Simulation summary

r²SCAN run on HfTiAs (I4/mmm) finished: ⟨V_Bader⟩(Hf) = 16.1 Å3, ⟨V_Bader⟩(Ti) = 12.3 Å3, ⟨V_Bader⟩(As) = 23.2 Å3
r2SCAN+U run on monoclinic Tl2AcNp3O12 (C2/m) finished: ⟨V_Bader⟩(Tl) = 32.4 Å3, ⟨V_Bader⟩(Ac) = 20.6 Å3, ⟨V_Bader⟩(Np) = 14.1 Å3, ⟨V_Bader⟩(O) = 15.5 Å3
r²SCAN run on cubic cesium heptafluoroxenate (P213) finished: ⟨V_Bader⟩(Cs) = 36.0 Å3, ⟨V_Bader⟩(Xe) = 11.1 Å3, ⟨V_Bader⟩(F) = 15.3 Å3
r2SCAN+rVV10 run on Y5Bi4Te (I4/m) finished: ⟨V_Bader⟩(Y) = 17.4 Å3, ⟨V_Bader⟩(Bi) = 44.5 Å3, ⟨V_Bader⟩(Te) = 42.3 Å3
r²SCAN run on monoclinic Na3ReO4(OH)2 (P21/m) finished: ⟨V_Bader⟩(Na) = 8.6 Å3, ⟨V_Bader⟩(Re) = 9.1 Å3, ⟨V_Bader⟩(O) = 16.4 Å3, ⟨V_Bader⟩(H) = 2.3 Å3
r²SCAN run on monoclinic Na2PSeS2 (C2/m) finished: ⟨V_Bader⟩(Na) = 9.7 Å3, ⟨V_Bader⟩(P) = 12.3 Å3, ⟨V_Bader⟩(Se) = 38.1 Å3, ⟨V_Bader⟩(S) = 35.2 Å3
r2SCAN+U run on cubic Sr2FeTiO6 (Fm-3m) finished: ⟨V_Bader⟩(Sr) = 15.3 Å3, ⟨V_Bader⟩(Fe) = 6.7 Å3, ⟨V_Bader⟩(Ti) = 6.6 Å3, ⟨V_Bader⟩(O) = 12.2 Å3
r²SCAN run on tetragonal InAlF4 (P4/mmm) finished: ⟨V_Bader⟩(In) = 26.4 Å3, ⟨V_Bader⟩(Al) = 3.0 Å3, ⟨V_Bader⟩(F) = 13.6 Å3
r²SCAN run on cubic Hf3Pt3As4 (I-43d) finished: ⟨V_Bader⟩(Hf) = 13.5 Å3, ⟨V_Bader⟩(Pt) = 21.1 Å3, ⟨V_Bader⟩(As) = 19.7 Å3
r²SCAN run on tetragonal La2Pd4AlSi3 (P-4m2) finished: ⟨V_Bader⟩(La) = 20.9 Å3, ⟨V_Bader⟩(Pd) = 21.8 Å3, ⟨V_Bader⟩(Al) = 8.8 Å3, ⟨V_Bader⟩(Si) = 16.2 Å3
r²SCAN run on ZrNbAl2 (P4/mmm) finished: ⟨V_Bader⟩(Zr) = 15.7 Å3, ⟨V_Bader⟩(Nb) = 20.1 Å3, ⟨V_Bader⟩(Al) = 17.9 Å3
r²SCAN run on orthorhombic Hf6ZrNb (Amm2) finished: ⟨V_Bader⟩(Hf) = 21.6 Å3, ⟨V_Bader⟩(Zr) = 18.8 Å3, ⟨V_Bader⟩(Nb) = 26.9 Å3
r2SCAN+rVV10 run on K2WSe4 (Pnma) finished: ⟨V_Bader⟩(K) = 22.0 Å3, ⟨V_Bader⟩(W) = 17.3 Å3, ⟨V_Bader⟩(Se) = 38.6 Å3
r²SCAN run on monoclinic Mg3Ag2Au2 (C2/m) finished: ⟨V_Bader⟩(Mg) = 6.0 Å3, ⟨V_Bader⟩(Ag) = 23.4 Å3, ⟨V_Bader⟩(Au) = 29.6 Å3
r2SCAN+rVV10 run on monoclinic C5H7N3O2S (P21/c) finished: ⟨V_Bader⟩(C) = 7.4 Å3, ⟨V_Bader⟩(H) = 4.7 Å3, ⟨V_Bader⟩(O) = 17.6 Å3, ⟨V_Bader⟩(N) = 13.1 Å3, ⟨V_Bader⟩(S) = 28.8 Å3
r²SCAN run on orthorhombic Ta2Rh3Pt3 (Pmmm) finished: ⟨V_Bader⟩(Ta) = 12.0 Å3, ⟨V_Bader⟩(Rh) = 14.9 Å3, ⟨V_Bader⟩(Pt) = 17.1 Å3